r²SCAN gives Al2S3 in I41/amd a mean Bader charge (Al) of 2.36 e and a mean Bader charge (S) of -1.58 e.
r²SCAN predicts that Bi3O4F in R-3m has a mean Bader charge (Bi) of 1.97 e, a mean Bader charge (O) of -1.26 e and a mean Bader charge (F) of -0.85 e.
r2SCAN+U gives LaV(PO4)2 in C2/m a mean Bader charge (La) of 2.31 e, a mean Bader charge (V) of 2.09 e, a mean Bader charge (P) of 3.90 e and a mean Bader charge (O) of -1.53 e.
r²SCAN gives Sr3Ga5 in Cmcm a mean Bader charge (Sr) of 1.30 e and a mean Bader charge (Ga) of -0.78 e.
r2SCAN+rVV10 predicts that NpSe4Br6 in P-1 has a mean Bader charge (Np) of 2.13 e, a mean Bader charge (Se) of 0.27 e and a mean Bader charge (Br) of -0.54 e.
r²SCAN gives Sr3Cu2Ge3 in Cmcm a mean Bader charge (Sr) of 1.37 e, a mean Bader charge (Cu) of -0.45 e and a mean Bader charge (Ge) of -1.07 e.
r2SCAN+rVV10 gives Ba3CeTe7 in Imm2 a mean Bader charge (Ba) of 1.40 e, a mean Bader charge (Ce) of 1.69 e and a mean Bader charge (Te) of -0.84 e.
r²SCAN gives La2FeCuN in P4/mmm a mean Bader charge (La) of 1.37 e, a mean Bader charge (Fe) of 0.07 e, a mean Bader charge (Cu) of -1.16 e and a mean Bader charge (N) of -1.66 e.
r²SCAN predicts that Ra2SrUO6 in P21/c has a mean Bader charge (Ra) of 1.62 e, a mean Bader charge (Sr) of 1.60 e, a mean Bader charge (U) of 2.92 e and a mean Bader charge (O) of -1.29 e.
r²SCAN predicts that Sc8OS3 in R-3m has a mean Bader charge (Sc) of 0.92 e, a mean Bader charge (O) of -1.57 e and a mean Bader charge (S) of -1.92 e.
r2SCAN+rVV10 predicts that Ba2ScSnTe5 in Cmc21 has a mean Bader charge (Ba) of 1.40 e, a mean Bader charge (Sc) of 1.71 e, a mean Bader charge (Sn) of 0.67 e and a mean Bader charge (Te) of -1.04 e.
r²SCAN gives Remeika phase La3Ru4Sn13 a mean Bader charge (La) of 1.49 e, a mean Bader charge (Ru) of -0.95 e and a mean Bader charge (Sn) of -0.05 e.
r2SCAN+rVV10 predicts that Au4ICl3 in Cmm2 has a mean Bader charge (Au) of 0.25 e, a mean Bader charge (I) of 0.03 e and a mean Bader charge (Cl) of -0.35 e.
r²SCAN gives Sc2AuAl in Amm2 a mean Bader charge (Sc) of 1.51 e, a mean Bader charge (Au) of -2.43 e and a mean Bader charge (Al) of -0.59 e.
r2SCAN+rVV10 gives Cs3ScBi2 in Ibam a mean Bader charge (Cs) of 0.68 e, a mean Bader charge (Sc) of 1.51 e and a mean Bader charge (Bi) of -1.77 e.
r²SCAN gives BaLaAgO3 in P21/m a mean Bader charge (Ag) of 0.42 e, a mean Bader charge (Ba) of 1.52 e, a mean Bader charge (La) of 2.09 e and a mean Bader charge (O) of -1.34 e.
r2SCAN+U predicts that MnUO4 in Imma has a mean Bader charge (Mn) of 1.63 e, a mean Bader charge (U) of 3.01 e and a mean Bader charge (O) of -1.16 e.
r2SCAN+rVV10 gives C8H10CuN6S2 in P-1 a mean Bader charge (Cu) of 1.17 e, a mean Bader charge (C) of 0.46 e, a mean Bader charge (N) of -1.19 e, a mean Bader charge (H) of 0.19 e and a mean Bader charge (S) of 0.19 e.
r²SCAN gives Dy2CdGe2 in P4/mbm a mean Bader charge (Dy) of 1.48 e, a mean Bader charge (Cd) of -0.38 e and a mean Bader charge (Ge) of -1.29 e.
r2SCAN+U gives SrCoTeO5 in C2/c a mean Bader charge (Sr) of 1.67 e, a mean Bader charge (Co) of 1.38 e, a mean Bader charge (Te) of 3.46 e and a mean Bader charge (O) of -1.30 e.
r2SCAN+rVV10 predicts that OsO2F3 in P21/c has a mean Bader charge (Os) of 2.90 e, a mean Bader charge (O) of -0.57 e and a mean Bader charge (F) of -0.59 e.
r2SCAN+rVV10 gives Y8SnAs3Te4 in R-3m a mean Bader charge (Y) of 1.72 e, a mean Bader charge (Sn) of -2.02 e, a mean Bader charge (As) of -1.99 e and a mean Bader charge (Te) of -1.45 e.
r²SCAN predicts that AlTaO4 in I41md has a mean Bader charge (Al) of 2.60 e, a mean Bader charge (Ta) of 3.06 e and a mean Bader charge (O) of -1.42 e.
r2SCAN+U gives FeIn2TeO8 in Cmmm a mean Bader charge (Fe) of 2.01 e, a mean Bader charge (In) of 2.05 e, a mean Bader charge (Te) of 3.45 e and a mean Bader charge (O) of -1.20 e.
r²SCAN predicts that BaCa2Ag2 in Cmc21 has a mean Bader charge (Ba) of 1.12 e, a mean Bader charge (Ca) of 1.20 e and a mean Bader charge (Ag) of -1.76 e.
r²SCAN predicts that Mn5Rh6Al in Immm has a mean Bader charge (Mn) of 0.83 e, a mean Bader charge (Rh) of -1.01 e and a mean Bader charge (Al) of 1.95 e.
r2SCAN+rVV10 predicts that Tl5NbS4Cl2 in Amm2 has a mean Bader charge (Tl) of 0.67 e, a mean Bader charge (Nb) of 1.92 e, a mean Bader charge (S) of -0.95 e and a mean Bader charge (Cl) of -0.72 e.
r²SCAN predicts that Y3Ir5B2 in P4/mbm has a mean Bader charge (Y) of 1.72 e, a mean Bader charge (Ir) of -1.06 e and a mean Bader charge (B) of 0.08 e.
r²SCAN predicts that HoNiSi2 in Cmcm has a mean Bader charge (Ho) of 1.60 e, a mean Bader charge (Ni) of -1.02 e and a mean Bader charge (Si) of -0.29 e.
r²SCAN gives Cs2RbK2ReO6 in C2/m a mean Bader charge (Cs) of 0.83 e, a mean Bader charge (Rb) of 0.84 e, a mean Bader charge (K) of 0.84 e, a mean Bader charge (Re) of 3.07 e and a mean Bader charge (O) of -1.21 e.
r²SCAN gives Sc2NiAuC in P4/mmm a mean Bader charge (Sc) of 1.69 e, a mean Bader charge (Ni) of -0.04 e, a mean Bader charge (Au) of -1.63 e and a mean Bader charge (C) of -1.70 e.
r²SCAN gives BaMg13 in Fm-3c a mean Bader charge (Ba) of 1.22 e and a mean Bader charge (Mg) of -0.09 e.